YPt₂Pb (#194)
functional: r²SCAN
computed band gap: 0.00 eV